Computed values

Q: What does DFT-PBEsol give for the amorphous phase of Mo36Si54O10 (formed by rapid cooling of the melt) (remark: its elements have begun to separate, so it may depend on the cell's size; a learned potential made the glass)?
A: The mass-to-volume ratio m/V is 5.96 g/cm^3.

Q: What does r2SCAN + one-dimensional multiphonon theory with HSE06 coupling give for the V_O defect in wurtzite BeO [#186] (spin-polarized, total moment 0 μB at charge state 0 and 1 μB at charge state -1) (remark: one charge is never the lowest (negative U); from an extrapolated curve; such values missed their lab check badly, and real capture can be far faster)?
A: The direct multiphonon-emission cross section for conduction-band electron capture at 300 K, q = 0 is 2e-17 cm².

Q: What does DFT-HSE06 give for a Cl_C-As_Si pair in 4H-SiC (4H polytype, charge -1, spin 1/2, on the hexagonal site of C and the hexagonal site of Si, about C1 symmetry, nucleus: Si with 4 C at 1.88 to 1.89 Å, 2.67 Å from the atom with the most spin)?
A: The ∫(ρ↑ − ρ↓) dV over the atom's Voronoi cell is 0.059 electrons, the s-projected spin magnetization within the atom's PAW sphere is 0.003 electrons, the p-orbital spin population in the atom's PAW sphere is 0.002 electrons and the d-projected spin magnetization within the atom's PAW sphere is 0.014 electrons.

Task: estimate the rev-vdW-DF2 result for an ordered monolayer of the phosphonic acid C11H25O3P (R-PO(OH)2 → RPO3H* + H*, R = undecyl, H* on a surface anion) on clean AlN(10-10) surface (Γ = 3.24 molecules nm⁻², 1/cell) (remark: this kind of calculation missed its lab check; such tilts were far too large; protons moved, so the layer isn't quite the equation's product).
Answer: tilt angle of the tails relative to the surface normal 55 degrees

Q: What does DD-PBE0 on HSE06 geometries give for a V_Y-N_O pair in cubic Y2O3 [#206] (charge 0, spin 1, on the Y site with 6 O at a mean 2.28 Å, about C1 symmetry, nucleus: O with 4 Y at 2.29 to 2.31 Å, 3.06 Å from the atom with the most spin)?
A: The isotropic ¹⁷O hyperfine constant A_iso is -1.95 MHz, the anisotropic ¹⁷O hyperfine coupling constant b (A∥ = a + 2b) is -1.31 MHz, the ¹⁷O C_Q is 0.91 MHz and the ∫(ρ↑ − ρ↓) dV over the atom's Voronoi cell is 0.014 electrons.

Q: What does RPBE give for Bi5 cluster on Pt(111) (before reaction with the surface) (remark: the same calculation in r2SCAN+rVV10 missed its lab check; a larger cell may hold a lower, longer shape)?
A: The energy difference between heaped or upright and flat-lying structures (former minus latter) is 1.85 eV.

Task: estimate the RPBE result for Cu substituting for Ni at the coincidence interface of Si-terminated NiSi2(111) with Ti-terminated TiN(111) (A = 0.88 nm² per solute, coincidence lattice of 7:12 surface meshes, azimuthal rotation 10.9°, TiN strained by -2.8% and -2.8%) (remark: not checked against measurements; an idealized interface, with no sites tried inside the TiN).
Answer: energy of the solute at its most stable segregation site minus that on a substitutional site in bulk NiSi2 -0.60 eV

Q: What does r2SCAN ΔSCF on r2SCAN+rVV10 geometries give for a Cl atom (bonded to 3 W of the surface; one of 2 alike) of the adsorbed product of the step TiCl3* → TiCl2* + Cl* (earlier: TiCl4 dissociates at its bond to Cl) on pristine tungsten (110) substrate (coverage 0.88 × 10¹⁴ cm⁻²) (remark: its lab check passed, but had no case like this; the product may have lower forms)?
A: The Cl 2p3/2 binding energy (referenced to the Fermi level, calibrated to one measured line) is 199.50 eV.